Formula, Symmetry, Case, Functional, Remark, Result
bixbyite In2O3, Ia-3, "Al on In's site next to Mo on In's site, charge +2, spin 1/2, on the In site with 6 O at a mean 2.18 Å and the In site with 6 O at a mean 2.19 Å, about C1 symmetry, nucleus: In with 6 O at 2.12 to 2.38 Å, 3.35 Å from the atom with the most spin", PBEsol on HSE06 geometries, "rough, as it's sensitive to the k-mesh; the isotropic part lacks core polarization", isotropic ¹¹⁵In hyperfine coupling a 15.9 MHz; axial ¹¹⁵In hyperfine coupling b (A∥ = a + 2b) 0.49 MHz
interstitial H near the interface of SiO2 on relaxed Si0.25Ge0.75(001), -, "z = 1.8 Å into Si0.25Ge0.75 from interface 2, at charge +1 1 Ge and 1 Si neighbours, at charge -1 1 Si neighbours", DFT-HSE06, one site in one model; this method missed its lab check, transition level above valence band of Si0.25Ge0.75 (+1/-1) 0.16 eV; transition level below conduction band of Si0.25Ge0.75 (+1/-1) 0.67 eV; transition level above valence band of amorphous SiO2 (+1/-1) 4.54 eV; transition level below conduction band of amorphous SiO2 (+1/-1) 2.93 eV
HfO2, Pca21, "Mg on Hf's site next to Ta on Hf's site, in its lowest form at each charge", DFT-r2SCAN, the supercell may bias an open shell's anisotropy; not checked against measurements, "lowest principal value of the elastic dipole (positive if it expands the crystal) (charge -2, Fermi level at the valence band top) -3.0 eV; middle principal value of the elastic dipole (positive if it expands the crystal) (charge -2, Fermi level at the valence band top) 3.3 eV; highest principal value of the elastic dipole (positive if it expands the crystal) (charge -2, Fermi level at the valence band top) 6.5 eV"
RuO4 adsorbed on Ru/Si-terminated CsCl-type RuSi(110) precovered with 6.2 Cl per nm², -, supercell area of 0.97 nm², RPBE//rev-vdW-DF2, "the same calculation in rev-vdW-DF2 missed its lab check on clean surfaces; the surface itself rearranges; the layer rearranges into a higher form than its reference, and a lower one may exist; the search may have missed a lower arrangement of the layer", adsorption energy (negative if bound) -1.40 eV; change in adsorption energy from the clean surface (positive if weaker) 1.75 eV
HF2⁻-mediated Ti–O bond cleavage in the TiF3-OSi(OH)3 cluster model of titanium silicate in aqueous solution, -, "1 M etchant, 3 more waters treated explicitly, bond from the metal to the incoming group forms first", PBE0-D3(BJ)/SMD//B3LYP-D4, "this method missed its lab check; includes the metal's uptake of water; the metal may hold too few waters; forms with a further bridge, which can be much lower, were left out", "Gibbs energy of the fourth transition state relative to the separated reactants (Ti-O breaks, 25 °C) -45.6 kJ/mol; Gibbs energy of the product complex relative to the separated reactants (25 °C) -74.5 kJ/mol"
a single Al adatom at a B step (with a triangular microfacet) of Re(0001), -, -, r²SCAN+rVV10, this method missed its lab check on metal adatoms, "adsorption energy at the step's foot, from the free atom (negative if bound) -4.747 eV"
gallium mononitride, -, "boron-on-gallium substitution neighboring a zinc-on-gallium substitution (BGa–ZnGa), charge 0, spin 1/2, about C1 symmetry, nucleus: N with 3 Ga at 1.93 to 1.94 Å, with the most spin", DFT-HSE06, -, isotropic ¹⁴N hyperfine coupling a 31.8 MHz; axial ¹⁴N hyperfine coupling b (A∥ = a + 2b) 37.8 MHz; quadrupole coupling eQVzz/h of ¹⁴N 4.54 MHz; field-gradient asymmetry η 0.05; net spin on the atom (in its Voronoi cell) 0.830 electrons; net s spin on the atom (in its PAW sphere) 0.022 electrons
antipolar orthorhombic (Pbca) ZrO2 with uncompensated vacancies on 3.12% of the O sites, -, "clamped to the polar phase's (001) plane at -2% biaxial strain, in its own lowest orientation, Zr32O62 cell", r²SCAN+rVV10, -, volume per cation site 33.69 Å³; mean in-plane stress (positive if tensile) 1.2 GPa
trigonal Te, P3121, "interstitial Ar, in the growth that favours it most, with chemical potentials relative to the elements of 0 eV for Ar", r²SCAN+rVV10 with HSE06 band edges, an unsure finite-size correction; a lower state may be missing; not converged with the cell's size; not checked against measurements, formation energy with Fermi level at valence band top (charge 0) 2.45 eV; formation energy with Fermi level at valence band top (charge -2) 4.09 eV; formation energy with Fermi level in mid gap 2.45 eV
"Zn-doped AlAs (F-43m, 6.25% of Al sites substituted, 1.4×10²¹ cm⁻³)", -, "neutral dopants in a periodic supercell, undoped r2SCAN lattice parameters, without SOC", TASK on r²SCAN geometries, not checked against measurements, Fermi level below the valence band edge 0.200 eV; Fermi level below the conduction band edge 2.591 eV
tetragonal (P42/nmc) Hf0.5Zr0.5O2 with Y on 12.5% of the cation sites and compensating vacancies on 3.12% of the O sites, -, "clamped to the polar phase's (111) plane at +2% biaxial strain, in its own lowest orientation, one quasi-random Hf14Zr14Y4O62 cell", r²SCAN+rVV10, "this method missed its lab check; the polar phase is strongly distorted; the tetragonal cell is distorted, and is tetragonal only on average", energy relative to the polar Pca21 film -24.4 meV per formula unit
MgZn7Se8, F-43m, "C on Se's site, an ordered alloy, on the 16e site with 3 Zn + 1 Mg neighbours at a mean 2.47 Å", r²SCAN with HSE06 band edges, a further charge may be stable, lowest stable charge -2 e
"In-Ga-Zn oxide (amorphous, 2:3:1 metal atomic ratio)", -, "Zn atom (neighbours O at 1.96, 1.97 and 2.06 Å; H at 1.82 Å; nearest metal Ga at 2.97 Å; 1.82 Å from the defect) at an O vacancy with one H 2.5 Å away (charge -1; as H on metal; the missing O was bonded to 2 In, 1 Ga and 1 Zn; the metals nearest to the vacant site are In at 1.6 Å, Ga at 1.7 Å, Zn at 2.3 Å, In at 2.6 Å and In at 3.5 Å)", LAK on r²SCAN geometries, "such values missed their lab check; a learned potential made the glass; metals trap two of the electrons, and in HSE06 such forms are almost never as stable as charge +1", quadrupole coupling C_Q of ⁶⁷Zn 49.7 MHz; field-gradient asymmetry η 0.38
Zn2SnO4 (P4122) with In on 12.5% of the Zn sites (3.1×10²¹ cm⁻³), -, "periodic array of neutral dopants, site beside 4 O, at the undoped r2SCAN lattice, site symmetry 2, no spin-orbit coupling", DFT-r2SCAN, "the same calculation in HSE06 missed its lab check; another form is close in energy, and other methods may prefer it", theoretical change in the band gap (undoped host with as many electrons in jellium) -0.042 eV; rise of the absorption edge (undoped host with as many electrons in jellium) 1.892 eV; optical effective mass (undoped host with as many electrons in jellium) 0.585 m_e; unscreened plasma energy (undoped host with as many electrons in jellium) 2.70 eV
gallium(III) antimonide, "F-43m, cubic", "struck Sb lattice atom, struck atom bonded to 4 Ga, 13.1 eV transferred, single event, 144 atoms per cell, 0 K, initial momentum along [1 0.08 0.09], 55° off the direction to a bonded atom, Ga lying 4.8 Å downrange at a lateral offset of 1.6 Å", r²SCAN molecular dynamics, -, kinetic energy of the struck atom (at 76.78 fs) 4.06 eV; kinetic energy of the struck atom (at 116.12 fs) 0.98 eV; kinetic energy of the struck atom (at 176.12 fs) 0.02 eV; kinetic energy of the struck atom (at 258.62 fs) 0.46 eV; kinetic energy of the struck atom (at 386.12 fs) 0.04 eV; kinetic energy of the struck atom (at 573.62 fs) 0.19 eV
amorphous Ga2O3, -, "O atom (bonded to 3 Ga at 1.78 to 1.96 Å), defect-free, quenched sample 5", r²SCAN with semicore states, such values missed their lab check; a learned potential made the glass, quadrupole coupling C_Q of ¹⁷O 4.84 MHz
a-GaZnO (Ga:Zn = 1:1), -, "O atom (bonded to 1 Ga and 2 Zn; 2.60 Å from the defect) at interstitial H (charge -1; as H on metal; nearest metals Zn at 1.6 Å, Zn at 2.0 Å, Zn at 3.2 Å, Ga at 3.2 Å and Zn at 3.5 Å)", DFT-r2SCAN, "not checked against measurements; a learned potential made the glass; usually not the lowest form at this charge; without the cell's charged background, about 0.2 eV higher per unit of positive charge; with the core hole its sign may differ", initial-state O 1s binding-energy shift (relative to its element's mean in the defect-free film) -0.46 eV; initial-state O 1s binding-energy shift (relative to the same atom without the defect) -0.18 eV
reaction SiHCl3* → SiCl3* + H* on Ni-terminated δ-Ni2Si(100) (axes b < a < c) precovered with 5.7 CO per nm², -, supercell area of 1.05 nm², harmonic transition-state theory on RPBE//rev-vdW-DF2, "the layer rearranges into a higher form than its reference, and a lower one may exist; may be too fast, as any rise to the separated fragments isn't counted", "log10 of the reaction probability per collision from the gas (300 °C, if the layer doesn't block it) -11.4"
three-step thermal Cu ALD (Cu(acac)2 → O2 → NH3) on Cu(111), -, "doses: 10 Pa for 2 s then 100 Pa for 10 s then 100 Pa for 10 s, with 5 s purges, acac: acetylacetonate", a mean-field microkinetic model on RPBE//rev-vdW-DF2 (worse than guessing on published processes), "this model missed its lab check; the precursor already loosens a ligand as it lands; the model has no sink for the precursor's carbon, so any that stays limits growth; saturation is unsure, as dense layers rebuild the surface; no growth of Cu; that may be false, as this functional puts deposition too far uphill", net Cu growth per cycle (300 °C) 0.00 atoms/nm²; net Cu growth per cycle (400 °C) 0.00 atoms/nm²
gas-phase dissociation Pd(OH)(Me-amd)⁺ → Pd(OH) + Me-amd⁺ (rearranged), -, "Me-amd: N,N'-dimethylacetamidinato", ωB97M-V//ωB97X-D3(BJ), not checked against measurements, dissociation energy at 0 K 3.17 eV
Ba/Ta co-doped orthorhombic Pbcn Hf0.5Zr0.5O2 with 3.12% Ba and 6.25% Ta on the cation sites, -, "zero stress, one Zr15Hf14Ta2BaO64 special quasirandom structure (SQS)", r²SCAN+rVV10, -, volume per cation site 36.88 Å³
zinc telluride, -, "missing tellurium atom (VTe), μ_tot(q = +1) = 1 μB, μ_tot(q = 0) = 0 μB", DFT-HSE06, "one charge is never the lowest (negative U); one vibration describes it poorly; such barriers missed their lab check, and real ones can be far lower", classical capture barrier from the configuration-coordinate curves (electron capture at charge +1) 0.23 eV
"elementary step SiH4* → SiH3* + H* on NiSi(111) (Ni/Si termination, CH2CHCH2 precoverage 1.7 nm⁻²)", -, supercell area of 1.16 nm², harmonic transition-state theory on RPBE//rev-vdW-DF2, "it may split as it lands; the reactant is unbound in this method, so this means little", log10 of the forward rate constant in s⁻¹ (200 °C) 11.8; log10 of the forward rate constant in s⁻¹ (300 °C) 11.8; log10 of the forward rate constant in s⁻¹ (400 °C) 11.9
Al3Ni2, "P-3m1, trigonal", "manganese diffusion by exchange with a vacancy, Ni-site species + V_Ni pair, chemical-potential range cut off by elemental precipitation or spontaneous vacancies, stability against other compounds not imposed", DFT-r2SCAN, "this method missed its lab check; the whole cell distorts, so it may depend on the cell's size; diffusion in real samples may be far faster", activation energy of diffusion with equilibrium vacancies (Ni-rich) 4.60 eV; activation energy of diffusion with equilibrium vacancies (Al-rich) 3.01 eV